Computed values

Task: estimate the harmonic transition-state theory on RPBE//rev-vdW-DF2 result for the surface dissociation step HCO* + * → CO* + H* on Si/Ti-terminated Ti₅Si₃(0001) (remark: the program warned about an electronic state).
Answer: log10 of the forward rate constant in s⁻¹ (200 °C) 5.2, log10 of the forward rate constant in s⁻¹ (300 °C) 6.7, log10 of the forward rate constant in s⁻¹ (400 °C) 7.7 and log10 of the backward rate constant in s⁻¹ (300 °C, per site at unit coverages) 0.7

Task: estimate the harmonic transition-state theory on rev-vdW-DF2 result for the reaction Zr(MeCp)* + H* → Zr* + MeCpH* on Al-terminated D023-ZrAl3(110) (MeCpH: 1-methylcyclopentadiene) (remark: this method missed its lab check on barriers; the path's real top is probably higher; a lower minimum lies just before the saddle; only an estimate, as no saddle converged).
Answer: log10 of the forward rate constant in s⁻¹ (200 °C, per site at unit coverages) -19.4, log10 of the forward rate constant in s⁻¹ (300 °C, per site at unit coverages) -13.8 and log10 of the forward rate constant in s⁻¹ (400 °C, per site at unit coverages) -9.8

Q: What does harmonic transition-state theory on r2SCAN+rVV10//rev-vdW-DF2 give for the bond-breaking step N₂H₄* → NH₂NH* + H* on fluorine-precovered iridium (211), 12.8 F nm⁻² (1.09 nm² cell) (remark: the same calculation in rev-vdW-DF2 missed its lab check on clean surfaces' barriers; the layer rearranges into a higher form than its reference, and a lower one may exist)?
A: The log10 of the forward rate constant in s⁻¹ (200 °C) is -4.7, the log10 of the forward rate constant in s⁻¹ (300 °C) is -1.6 and the log10 of the forward rate constant in s⁻¹ (400 °C) is 0.7.

Task: estimate the harmonic transition-state theory on RPBE//rev-vdW-DF2 result for the reaction Al(C2H5)2(EtCp)* → Al(C2H5)(EtCp)* + C2H5* on Al-terminated RuAl(100) (remark: an adsorbate's ring lies on the surface, and has nearly left its metal).
Answer: log10 of the forward rate constant in s⁻¹ (200 °C) 8.6, log10 of the forward rate constant in s⁻¹ (300 °C) 9.5 and log10 of the forward rate constant in s⁻¹ (400 °C) 10.1

Q: What does harmonic transition-state theory on RPBE//rev-vdW-DF2 give for the reaction SiClI3* → SiI3* + Cl* on Mo/Si-terminated tetragonal MoSi2(110)?
A: The log10 of the forward rate constant in s⁻¹ (200 °C) is 7.5, the log10 of the forward rate constant in s⁻¹ (300 °C) is 8.4, the log10 of the forward rate constant in s⁻¹ (400 °C) is 9.0, the log10 of the backward rate constant in s⁻¹ (300 °C, per site at unit coverages) is 2.9 and the log10 of the reaction probability per collision from the gas (300 °C) is 0.0.

Q: What does harmonic transition-state theory on rev-vdW-DF2 give for the reaction of adsorbed Mo(NH)F₄ with adsorbed H to produce adsorbed Mo(NH)F₃ and HF on the Mo/N-terminated (001) surface of β-Mo₂N (remark: this method missed its lab check on barriers; only an estimate, as no saddle converged)?
A: The log10 of the forward rate constant in s⁻¹ (200 °C, per site at unit coverages) is -7.6, the log10 of the forward rate constant in s⁻¹ (300 °C, per site at unit coverages) is -3.9 and the log10 of the forward rate constant in s⁻¹ (400 °C, per site at unit coverages) is -1.2.

Task: estimate the harmonic transition-state theory on optB88-vdW//rev-vdW-DF2 result for the reaction AlH3Cl* → AlH2Cl* + H* on Al-terminated NiAl(100) (remark: the same calculation in rev-vdW-DF2 missed its lab check on barriers).
Answer: log10 of the forward rate constant in s⁻¹ (200 °C) 10.3, log10 of the forward rate constant in s⁻¹ (300 °C) 10.7, log10 of the forward rate constant in s⁻¹ (400 °C) 11.1 and log10 of the backward rate constant in s⁻¹ (300 °C, per site at unit coverages) 10.0

Q: What does harmonic transition-state theory on optB88-vdW//rev-vdW-DF2 give for HI* → H* + I* on N(CH₃)₂-precovered Mo(110) (4.5 N(CH₃)₂/nm²) (1.12 nm² cell) (remark: the same calculation in rev-vdW-DF2 missed its lab check on clean surfaces' barriers; the layer rearranges into a higher form than its reference, and a lower one may exist; the saddle is mainly another motion than the bond's breaking)?
A: The log10 of the forward rate constant in s⁻¹ (200 °C) is 9.9, the log10 of the forward rate constant in s⁻¹ (300 °C) is 10.4, the log10 of the forward rate constant in s⁻¹ (400 °C) is 10.8 and the log10 of the backward rate constant in s⁻¹ (300 °C, per site at unit coverages) is -8.8.

Task: estimate the harmonic transition-state theory on r2SCAN+rVV10//rev-vdW-DF2 result for the decomposition of O₃* into O₂* and O* over Rh(211) with MeCp preadsorbed at 1.7 × 10¹⁴ cm⁻² (1.78 nm² cell) (remark: the same calculation in rev-vdW-DF2 missed its lab check on clean surfaces' barriers; an adsorbed state may be short-lived; it may split as it lands; the layer has a lower arrangement that the search missed; no saddle was found on the path; the slab's lower magnetic state isn't used).
Answer: log10 of the forward rate constant in s⁻¹ (200 °C) 12.5, log10 of the forward rate constant in s⁻¹ (300 °C) 12.6 and log10 of the forward rate constant in s⁻¹ (400 °C) 12.8

Q: What does harmonic transition-state theory on rev-vdW-DF2 give for HfN(100), Hf/N-terminated: cyclo[CH₂CH₂CH₂CHCH]* → cyclo[CH₂CH₂CHCHCH]* + H* (remark: this method missed its lab check on barriers)?
A: The log10 of the forward rate constant in s⁻¹ (200 °C) is 5.7, the log10 of the forward rate constant in s⁻¹ (300 °C) is 7.0, the log10 of the forward rate constant in s⁻¹ (400 °C) is 7.9, the log10 of the backward rate constant in s⁻¹ (300 °C, per site at unit coverages) is 4.0 and the log10 of the reaction probability per collision from the gas (300 °C) is -0.9.

Task: estimate the harmonic transition-state theory on r2SCAN+rVV10//rev-vdW-DF2 result for the reaction Ru(cod)(CO)3* → Ru(CO)3* + cod* on Ru(0001) precovered with 7.5 O per nm² (1.59 nm² cell, cod: 1,5-cyclooctadiene) (remark: the same calculation in rev-vdW-DF2 missed its lab check on clean surfaces' barriers; a ligand is bound by another atom than usual; the barrier may be far too high, as the path may not begin at the reactant's lowest pose; only an estimate, as no saddle converged; may be too fast, as any rise to the separated fragments isn't counted).
Answer: log10 of the forward rate constant in s⁻¹ (200 °C) -7.9, log10 of the forward rate constant in s⁻¹ (300 °C) -3.4 and log10 of the forward rate constant in s⁻¹ (400 °C) -0.3

Task: estimate the harmonic transition-state theory on RPBE//rev-vdW-DF2 result for the formation of AlH₂* and N(CH₃)₂* from AlH₂(N(CH₃)₂)* on the Ni₂Al₃(101̄1) surface terminated by Al atoms (remark: only an estimate, as no saddle converged).
Answer: log10 of the forward rate constant in s⁻¹ (200 °C) 5.9, log10 of the forward rate constant in s⁻¹ (300 °C) 7.1, log10 of the forward rate constant in s⁻¹ (400 °C) 8.0, log10 of the backward rate constant in s⁻¹ (300 °C, per site at unit coverages) 7.2 and log10 of the reaction probability per collision from the gas (300 °C) 0.0

Q: What does harmonic transition-state theory on rev-vdW-DF2 give for the reaction Ni(dmap)2* → Ni(dmap)* + dmap* on Ni/Si-terminated NiSi(111) precovered with 7.8 Ni per nm² (1.54 nm² cell, dmap: 1-dimethylamino-2-propoxide) (remark: this method missed its lab check on clean surfaces' barriers; the barrier may be too high, as the path starts above the reactants' lowest state; DFT didn't follow the whole path; may be too fast, as any rise to the separated fragments isn't counted)?
A: The log10 of the forward rate constant in s⁻¹ (200 °C) is 9.1, the log10 of the forward rate constant in s⁻¹ (300 °C) is 9.7, the log10 of the forward rate constant in s⁻¹ (400 °C) is 10.2 and the log10 of the reaction probability per collision from the gas (300 °C) is 0.0.

Q: What does harmonic transition-state theory on RPBE//rev-vdW-DF2 give for the reaction SiH2I2* → SiH2I* + I* on Ni-terminated δ-Ni2Si(100) (axes b < a < c) precovered with 5.7 I per nm² (1.05 nm² cell) (remark: an adsorbed state may be short-lived; a lower path, on which other bonds change too, may exist; the reactant is unbound in this method, so this means little)?
A: The log10 of the forward rate constant in s⁻¹ (200 °C) is 1.2, the log10 of the forward rate constant in s⁻¹ (300 °C) is 3.2 and the log10 of the forward rate constant in s⁻¹ (400 °C) is 4.5.

Q: What does harmonic transition-state theory on optB88-vdW//rev-vdW-DF2 give for the reaction SiCl2OH* → SiClOH* + Cl* on Si-terminated Mo5Si3(110) (remark: the same calculation in rev-vdW-DF2 missed its lab check on barriers)?
A: The log10 of the forward rate constant in s⁻¹ (200 °C) is 7.5, the log10 of the forward rate constant in s⁻¹ (300 °C) is 8.5, the log10 of the forward rate constant in s⁻¹ (400 °C) is 9.2 and the log10 of the backward rate constant in s⁻¹ (300 °C, per site at unit coverages) is 3.8.

Q: What does harmonic transition-state theory on optB88-vdW//rev-vdW-DF2 give for the NiCl₂ + Si → NiCl + SiCl reaction with all species adsorbed on Ni(111) (remark: the same calculation in rev-vdW-DF2 missed its lab check on barriers; the saddle is only one stage's, and another may be higher; a lower minimum lies just before the saddle; DFT didn't follow the whole path)?
A: The log10 of the forward rate constant in s⁻¹ (200 °C, per site at unit coverages) is 10.6, the log10 of the forward rate constant in s⁻¹ (300 °C, per site at unit coverages) is 11.0 and the log10 of the forward rate constant in s⁻¹ (400 °C, per site at unit coverages) is 11.2.